Computed values

Q: What does rev-vdW-DF2//r2SCAN+rVV10 give for MoCl5 adsorbed on hydroxylated monoclinic HfO2(001) with 7.6 × 10¹⁴ bridging OH per cm² (coverage 0.95 per nm², reacted: split into MoCl4 (on Hf and O) and Cl (on Hf), 1 Mo-Cl bond opened) (remark: not checked against measurements; other products may be lower)?
A: The reactive adsorption energy from the gas (negative if exothermic) is -1.89 eV.

Task: estimate the HSE06-D3//r2SCAN+rVV10 result for adsorbed WF6 on a bare monoclinic ZrO2 (001) surface (coverage 0.93 per nm², reacted: split into WOF4 (with O from the surface, on O and Zr) and 2 × F (on Zr), 2 W-F bonds opened) (remark: not checked against measurements; the surface is metastable, as it has a lower form; other products may be lower).
Answer: reactive adsorption energy from the gas (negative if exothermic) -5.56 eV

Task: estimate the rev-vdW-DF2//r2SCAN+rVV10 result for GaMe3 adsorbed on GaN(10-10), with one F on each top Ga and one H on each top N (coverage 1.01 per nm², reacted: split into GaC2H6F (with F from the surface, on F) and CH3 (on Ga), 1 Ga-C bond opened) (remark: not checked against measurements; other products may be lower).
Answer: reactive adsorption energy from the gas (negative if exothermic) -1.56 eV

Q: What does RPBE-D3//r2SCAN+rVV10 give for SiHMe3 adsorbed on bare hexagonal La2O3(0001) (coverage 0.83 per nm², reacted: split into SiC3H9 (on O) and H (on La), 1 Si-H bond opened) (remark: not checked against measurements; other products may be lower)?
A: The reactive adsorption energy from the gas (negative if exothermic) is -0.37 eV.

Q: What does RPBE-D3//r2SCAN+rVV10 give for Ti(OiPr)4 adsorbed on fluorinated rutile TiO2(110), with 5.2 terminal F and 5.2 bridging F per nm² (coverage 0.65 per nm², reacted: split into TiC9H21O3 (on F) and C3H7O (on Ti), 1 Ti-O bond opened) (remark: not checked against measurements; depends on the slab's thickness; the surface is metastable, as it has a lower form; other products may be lower)?
A: The reactive adsorption energy from the gas (negative if exothermic) is -1.57 eV.

Q: What does ωB97M-V//r2SCAN+rVV10 give for hexafluoroacetylacetone (enol) adsorbed on fluorinated bixbyite Y2O3(111), with 3.1 bridging F per nm² (coverage 0.52 per nm², reacted: split into C5HO2F6 (on Y) and H (on O), 1 O-H bond opened) (remark: not checked against measurements; other products may be lower)?
A: The reactive adsorption energy from the gas (negative if exothermic) is -3.08 eV.

Task: estimate the rev-vdW-DF2//r2SCAN+rVV10 result for AsH3 on clean Si0.5Ge0.5(100)-p(2×2) with buckled dimers (coverage 0.82 per nm², reacted: split into AsH2 (on Si) and H (on Si), 1 As-H bond opened) (remark: the same calculation in r2SCAN+rVV10 missed its lab check; one random arrangement of the alloy; other products may be lower).
Answer: reactive adsorption energy from the gas (negative if exothermic) -1.66 eV

Task: estimate the r2SCAN+rVV10 result for InMe3 adsorbed on fluorinated wurtzite ZnO(0001), with 5.6 bridging F per nm² (coverage 0.92 per nm², reacted: split into InC2H6 (on F) and CH3 (on Zn), 1 In-C bond opened) (remark: not checked against measurements; the slab has an unscreened polarization field; other products may be lower).
Answer: reactive adsorption energy from the gas (negative if exothermic) -2.17 eV

Q: What does ωB97M-V//r2SCAN+rVV10 give for AlMe2(OiPr) adsorbed on Si(111), with one Cl on each top Si atom (coverage 0.87 per nm², reacted: split into AlC4H10OCl (with Cl from the surface, unbound) and CH3 (on Si), 1 Al-C bond opened) (remark: not checked against measurements; counts from the monomer, though the vapour can be largely dimers; other products may be lower)?
A: The reactive adsorption energy from the gas (negative if exothermic) is -1.57 eV.

Task: estimate the rev-vdW-DF2//r2SCAN+rVV10 result for SiH2(NEt2)2 adsorbed on bare β-Si3N4(0001) (coverage 0.67 per nm², reacted: split into SiC8H21N2 (on N and Si) and H (on Si), 1 Si-H bond opened) (remark: not checked against measurements; the surface is metastable, as it has a lower form; other products may be lower).
Answer: reactive adsorption energy from the gas (negative if exothermic) -4.92 eV

Task: estimate the rev-vdW-DF2//r2SCAN+rVV10 result for GaEt3 adsorbed on fluorinated rutile SnO2(110), with 4.7 terminal F and 4.7 bridging F per nm² (coverage 0.78 per nm², reacted: split into GaC4H10 (on F) and C2H5 (on F), 1 Ga-C bond opened) (remark: not checked against measurements; electrons probably enter the slab's conduction band, so it's sensitive to the cell and method; depends on the slab's thickness; other products may be lower).
Answer: reactive adsorption energy from the gas (negative if exothermic) -3.22 eV

Task: estimate the ωB97M-V//r2SCAN+rVV10 result for acetic acid adsorbed on amorphous Ta2O5 with 4.7 OH per nm² (coverage 0.79 per nm², reacted: split into C2H3O2 (on Ta) and H (on O), 1 O-H bond opened) (remark: not checked against measurements; one small patch, and a learned potential made the glass; the surface is metastable, as it has a lower form; other products may be lower).
Answer: reactive adsorption energy from the gas (negative if exothermic) -1.50 eV

Q: What does r2SCAN+rVV10 give for DMAS on bare RuO2(110) (coverage 0.85 per nm², reacted: split into SiC2H7N (on O and Ru), H (on O) and H (on Ru), 2 Si-H bonds opened) (remark: this method missed its lab check; the slab's magnetism is unchecked; the slab's magnetism is probably much exaggerated; other products may be lower)?
A: The reactive adsorption energy from the gas (negative if exothermic) is -4.90 eV.

Task: estimate the rev-vdW-DF2 result for SiHCl3 on clean Ti(0001) (coverage 0.84 per nm², reacted: split into SiH (on Ti) and 3 × Cl (on Ti), 3 Si-Cl bonds opened) (remark: the same calculation in r2SCAN+rVV10 missed its lab check; the program warned about an electronic state; other products may be lower).
Answer: reactive adsorption energy from the gas (negative if exothermic) -7.39 eV

Q: What does ωB97M-V//r2SCAN+rVV10 give for clean AlN(10-10) with adsorbed AsH3 (coverage 1.08 per nm², reacted: split into AsH2 (on Al) and H (on N), 1 As-H bond opened) (remark: not checked against measurements; other products may be lower)?
A: The reactive adsorption energy from the gas (negative if exothermic) is -2.09 eV.

Task: estimate the r2SCAN+rVV10 result for XeF2 adsorbed on fluorinated bixbyite In2O3(111), with 3.4 bridging F per nm² (coverage 0.56 per nm², reacted: split into XeF (on O) and F (on In), 1 Xe-F bond opened) (remark: not checked against measurements; other products may be lower).
Answer: reactive adsorption energy from the gas (negative if exothermic) -1.14 eV

Q: What does HSE06-D3//r2SCAN+rVV10 give for AlEt3 adsorbed on fluorinated β-Ga2O3(010), with 2.9 terminal F and 8.7 bridging F per nm² (coverage 0.73 per nm², reacted: split into AlC2H5 (on F) and 2 × C2H5 (on Ga), 2 Al-C bonds opened) (remark: not checked against measurements; counts from the monomer, though the vapour can be largely dimers; the surface is metastable, as it has a lower form; other products may be lower)?
A: The reactive adsorption energy from the gas (negative if exothermic) is -4.14 eV.

Task: estimate the rev-vdW-DF2//r2SCAN+rVV10 result for TMIn on the bare GaSb(110) surface (coverage 0.63 per nm², reacted: split into InC2H6 (on Sb) and CH3 (on Ga), 1 In-C bond opened) (remark: the same calculation in r2SCAN+rVV10 missed its lab check).
Answer: reactive adsorption energy from the gas (negative if exothermic) -1.38 eV

Task: estimate the r2SCAN+rVV10 result for adsorbed trisilylamine on the clean Pd(111) surface (coverage 0.95 per nm², reacted: split into Si3NH6 (on Pd) and 3 × H (on Pd), 3 Si-H bonds opened) (remark: this method missed its lab check).
Answer: reactive adsorption energy from the gas (negative if exothermic) -6.27 eV

Q: What does r2SCAN+rVV10 give for RuO4 on clean Al(111) (coverage 0.91 per nm², reacted: split into RuO3 (on Al) and O (on Al), 1 Ru-O bond opened) (remark: this method missed its lab check; other products may be lower)?
A: The reactive adsorption energy from the gas (negative if exothermic) is -8.47 eV.

Q: What does RPBE-D3//r2SCAN+rVV10 give for ZnEt2 adsorbed on bare tetragonal SrTiO3(001), TiO2-ended (coverage 0.83 per nm², reacted: split into ZnC2H5 (on O) and C2H5 (on Ti), 1 Zn-C bond opened) (remark: not checked against measurements; the real surface's reconstruction is left out; other products may be lower)?
A: The reactive adsorption energy from the gas (negative if exothermic) is -1.22 eV.

Task: estimate the RPBE-D3//r2SCAN+rVV10 result for H2O2 adsorbed on bare GaAs(110) (coverage 0.74 per nm², reacted: split into OH2 (on Ga) and O (on As and Ga), 1 O-O and 1 O-H bonds opened and 1 O-H bond formed) (remark: the same calculation in r2SCAN+rVV10 missed its lab check; other products may be lower).
Answer: reactive adsorption energy from the gas (negative if exothermic) -3.09 eV

Q: What does vdW-DF2 give for O3 on clean Ru(10-10) (coverage 1.09 per nm², reacted: split into 3 × O (on Ru), 2 O-O bonds opened) (remark: the same calculation in r2SCAN+rVV10 missed its lab check; other products may be lower)?
A: The reactive adsorption energy from the gas (negative if exothermic) is -9.69 eV.

Task: estimate the RPBE result for HBr on clean Re(0001) (coverage 0.95 per nm², reacted: split into Br (on Re) and H (on Re), 1 Br-H bond opened) (remark: the same calculation in r2SCAN+rVV10 missed its lab check; other products may be lower).
Answer: reactive adsorption energy from the gas (negative if exothermic) -2.07 eV